Rb2Sn2O3 (R-3m) was studied in r2SCAN, where its O 2p orbital occupancy per atom equals 5.1 and its occupied O 2p band centre relative to the VBM equals -3.46 eV.
SnPd3Sb2 (P21/m) was studied in r2SCAN, where its Sb 5s orbital occupancy per atom equals 1.7, its occupied Sb 5s band center relative to the Fermi level equals -9.53 eV, its Sb 5p orbital occupancy per atom equals 3.2 and its occupied Sb 5p band center relative to the Fermi level equals -3.62 eV.
Within r2SCAN, Li7RbSi2O8 (C2/m) is found to have a Rb 4p orbital occupancy per atom of 5.9, an occupied Rb 4p band centre relative to the VBM of -9.28 eV, a Si 3p orbital occupancy per atom of 0.9, an occupied Si 3p band centre relative to the VBM of -3.42 eV, an O 2p orbital occupancy per atom of 5.3 and an occupied O 2p band centre relative to the VBM of -1.81 eV.
Within r2SCAN, TaPtBaO6 (P312) is found to have a Ba 5p orbital occupancy per atom of 5.9, an occupied Ba 5p band center relative to the Fermi level of -10.81 eV, a Pt 5d orbital occupancy per atom of 7.3, an occupied Pt 5d band center relative to the Fermi level of -4.36 eV, a Ta 5d orbital occupancy per atom of 2.3 and an occupied Ta 5d band center relative to the Fermi level of -4.19 eV.
Within r²SCAN+rVV10, WCu2Se4 (I-42m) is found to have a Cu 3d orbital occupancy per atom of 9.6, an occupied Cu 3d band centre relative to the VBM of -2.57 eV, a W 5d orbital occupancy per atom of 4.9, an occupied W 5d band centre relative to the VBM of -3.49 eV, a Se 4p orbital occupancy per atom of 4.5 and an occupied Se 4p band centre relative to the VBM of -3.12 eV.
HgMgP2O7 (P-1) was studied in r2SCAN, where its Hg 5d orbital occupancy per atom equals 9.9, its occupied Hg 5d band centre relative to the VBM equals -4.68 eV, its P 3p orbital occupancy per atom equals 1.1, its occupied P 3p band centre relative to the VBM equals -5.65 eV, its O 2p orbital occupancy per atom equals 5.1 and its occupied O 2p band centre relative to the VBM equals -3.23 eV.
Within r²SCAN+rVV10, C14H13BrCl2N2O2PtS (P-1) is found to have a C 2p orbital occupancy per atom of 2.7, an occupied C 2p band centre relative to the VBM of -5.33 eV, an O 2p orbital occupancy per atom of 4.5, an occupied O 2p band centre relative to the VBM of -4.74 eV, a S 3p orbital occupancy per atom of 2.4 and an occupied S 3p band centre relative to the VBM of -6.50 eV.
Within r2SCAN, PaReAl2 (P21/m) is found to have a Pa 6d orbital occupancy per atom of 3.3, an occupied Pa 6d band center relative to the Fermi level of -3.19 eV, a Pa 5f orbital occupancy per atom of 1.7, an occupied Pa 5f band center relative to the Fermi level of -1.38 eV, a Re 5d orbital occupancy per atom of 6.1 and an occupied Re 5d band center relative to the Fermi level of -2.52 eV.
GaPt9La2 (Cmmm) was studied in r2SCAN, where its Ga 4s orbital occupancy per atom equals 1.2, its occupied Ga 4s band center relative to the Fermi level equals -7.44 eV, its Ga 4p orbital occupancy per atom equals 2.2 and its occupied Ga 4p band center relative to the Fermi level equals -4.16 eV.
Within r²SCAN+U, FeGeIrO6 (P-31c) is found to have an Ir 5d orbital occupancy per atom of 6.4, an occupied Ir 5d band center relative to the Fermi level of -4.35 eV, an O 2p orbital occupancy per atom of 4.9 and an occupied O 2p band center relative to the Fermi level of -4.29 eV.
Al5Rh3La2 (Ibam) was studied in r2SCAN, where its Al 3p orbital occupancy per atom equals 2.0 and its occupied Al 3p band center relative to the Fermi level equals -2.82 eV.
BiLa2Cs3Te6 (C2/m) was studied in r²SCAN+rVV10, where its Cs 5p orbital occupancy per atom equals 6.0, its occupied Cs 5p band centre relative to the VBM equals -8.20 eV, its La 5d orbital occupancy per atom equals 1.8, its La 4f orbital occupancy per atom equals 0.2, its occupied La 4f band centre relative to the VBM equals -0.47 eV and its Bi 6s orbital occupancy per atom equals 2.0.
Within r2SCAN, ScGeNbO6 (P42nm) is found to have a Sc 3d orbital occupancy per atom of 1.1, an occupied Sc 3d band centre relative to the VBM of -3.11 eV, a Ge 4s orbital occupancy per atom of 0.6, an occupied Ge 4s band centre relative to the VBM of -7.85 eV, a Ge 4p orbital occupancy per atom of 0.9 and an occupied Ge 4p band centre relative to the VBM of -5.03 eV.
Within r2SCAN, Zn2Y3 (P4/mbm) is found to have an Y 4d orbital occupancy per atom of 2.3, an occupied Y 4d band center relative to the Fermi level of -1.23 eV, a Zn 3d orbital occupancy per atom of 9.9 and an occupied Zn 3d band center relative to the Fermi level of -7.10 eV.
Within r²SCAN+rVV10, SnGeS4 (C2/m) is found to have a Sn 5s orbital occupancy per atom of 1.2, an occupied Sn 5s band centre relative to the VBM of -7.74 eV, a Sn 5p orbital occupancy per atom of 2.0, a Ge 4s orbital occupancy per atom of 1.2, an occupied Ge 4s band centre relative to the VBM of -8.91 eV and a Ge 4p orbital occupancy per atom of 2.2.
Within r2SCAN, jadeite (NaAlSi2O6) (C2/c) is found to have an Al 3p orbital occupancy per atom of 0.7, an occupied Al 3p band centre relative to the VBM of -4.00 eV, a Si 3p orbital occupancy per atom of 0.9, an occupied Si 3p band centre relative to the VBM of -4.47 eV, an O 2p orbital occupancy per atom of 5.2 and an occupied O 2p band centre relative to the VBM of -2.62 eV.
Within r²SCAN+rVV10, C2H2N4O3 (P21/c) is found to have a C 2p orbital occupancy per atom of 1.8, an occupied C 2p band centre relative to the VBM of -6.05 eV, a H 1s orbital occupancy per atom of 0.5, an occupied H 1s band centre relative to the VBM of -8.56 eV, an O 2p orbital occupancy per atom of 4.5 and an occupied O 2p band centre relative to the VBM of -3.31 eV.
Within r²SCAN+U+rVV10, NiRb2Br2Cl2 (Cmmm) is found to have a Rb 4p orbital occupancy per atom of 6.0, an occupied Rb 4p band centre relative to the VBM of -9.18 eV, a Ni 3d orbital occupancy per atom of 8.3, an occupied Ni 3d band centre relative to the VBM of -3.76 eV, a Br 4p orbital occupancy per atom of 5.6 and an occupied Br 4p band centre relative to the VBM of -1.32 eV.
Within r2SCAN, Al3Ga3Hf2 (Pmmm) is found to have a Hf 5d orbital occupancy per atom of 3.5, an occupied Hf 5d band center relative to the Fermi level of -3.11 eV, a Ga 4s orbital occupancy per atom of 1.0, an occupied Ga 4s band center relative to the Fermi level of -7.23 eV, a Ga 4p orbital occupancy per atom of 2.1 and an occupied Ga 4p band center relative to the Fermi level of -4.30 eV.
MnCo3Mg2S8 (R-3m) was studied in r2SCAN, where its Co 3d orbital occupancy per atom equals 7.6, its occupied Co 3d band center relative to the Fermi level equals -2.53 eV, its Mn 3d orbital occupancy per atom equals 5.2, its occupied Mn 3d band center relative to the Fermi level equals -3.80 eV, its S 3p orbital occupancy per atom equals 4.8 and its occupied S 3p band center relative to the Fermi level equals -4.18 eV.
SnMg4Sr2Ge3 (P-4m2) was studied in r2SCAN, where its Sn 5s orbital occupancy per atom equals 1.7, its occupied Sn 5s band center relative to the Fermi level equals -7.36 eV, its Sn 5p orbital occupancy per atom equals 3.5, its occupied Sn 5p band center relative to the Fermi level equals -2.49 eV, its Ge 4s orbital occupancy per atom equals 1.7 and its occupied Ge 4s band center relative to the Fermi level equals -8.19 eV.
MnCs2Te3 (Cmcm) was studied in r²SCAN+rVV10, where its Te 5p orbital occupancy per atom equals 4.8 and its occupied Te 5p band center relative to the Fermi level equals -1.83 eV.
Ba2BiCoO5 (Cmc21) was studied in r²SCAN+U, where its Co 3d orbital occupancy per atom equals 6.9, its occupied Co 3d band centre relative to the VBM equals -4.56 eV, its O 2p orbital occupancy per atom equals 5.2 and its occupied O 2p band centre relative to the VBM equals -2.17 eV.
C7H7NO4Se (P212121) was studied in r²SCAN+rVV10, where its N 2p orbital occupancy per atom equals 4.1, its occupied N 2p band centre relative to the VBM equals -5.51 eV, its Se 4p orbital occupancy per atom equals 2.5 and its occupied Se 4p band centre relative to the VBM equals -4.84 eV.
Ba6Te5S (C2/m) was studied in r²SCAN+rVV10, where its Ba 5p orbital occupancy per atom equals 6.0, its occupied Ba 5p band centre relative to the VBM equals -12.49 eV, its Te 5s orbital occupancy per atom equals 1.9, its occupied Te 5s band centre relative to the VBM equals -9.26 eV, its Te 5p orbital occupancy per atom equals 5.4 and its occupied Te 5p band centre relative to the VBM equals -0.95 eV.
Within r²SCAN+rVV10, ZrPu3Rb4S8 (R-3m) is found to have a S 3p orbital occupancy per atom of 4.8 and an occupied S 3p band center relative to the Fermi level of -3.83 eV.
Within r2SCAN, Ga3CoLa6 (P21/c) is found to have a La 5d orbital occupancy per atom of 2.2, an occupied La 5d band center relative to the Fermi level of -1.47 eV, a La 4f orbital occupancy per atom of 0.2, an occupied La 4f band center relative to the Fermi level of -0.92 eV, a Co 3d orbital occupancy per atom of 7.9 and an occupied Co 3d band center relative to the Fermi level of -1.44 eV.
Within r2SCAN, YCa2 (P-3m1) is found to have an Y 4d orbital occupancy per atom of 2.1 and an occupied Y 4d band center relative to the Fermi level of -0.64 eV.
Within r²SCAN+rVV10, Ti2Ag2P2S11 (Pnma) is found to have an Ag 4d orbital occupancy per atom of 9.9, an occupied Ag 4d band centre relative to the VBM of -2.99 eV, a Ti 3d orbital occupancy per atom of 2.7, an occupied Ti 3d band centre relative to the VBM of -2.87 eV, a P 3p orbital occupancy per atom of 2.8 and a S 3p orbital occupancy per atom of 4.5.
Pa2O4Te (R-3m) was studied in r2SCAN, where its Pa 6d orbital occupancy per atom equals 1.7, its occupied Pa 6d band centre relative to the VBM equals -6.06 eV, its Pa 5f orbital occupancy per atom equals 1.5, its occupied Pa 5f band centre relative to the VBM equals -4.36 eV, its O 2p orbital occupancy per atom equals 4.6 and its occupied O 2p band centre relative to the VBM equals -5.37 eV.
Within r2SCAN, GaGd3O (Pm-3m) is found to have a Gd 5d orbital occupancy per atom of 2.0, an occupied Gd 5d band center relative to the Fermi level of -2.27 eV, a Gd 4f orbital occupancy per atom of 7.0, an occupied Gd 4f band center relative to the Fermi level of -5.67 eV, a Ga 4s orbital occupancy per atom of 1.2 and an occupied Ga 4s band center relative to the Fermi level of -6.33 eV.
Within r²SCAN+rVV10, SnLiKSe2 (C2/m) is found to have a K 3p orbital occupancy per atom of 6.0, an occupied K 3p band centre relative to the VBM of -13.99 eV, a Sn 5s orbital occupancy per atom of 1.7, an occupied Sn 5s band centre relative to the VBM of -5.83 eV, a Sn 5p orbital occupancy per atom of 2.0 and a Se 4p orbital occupancy per atom of 4.9.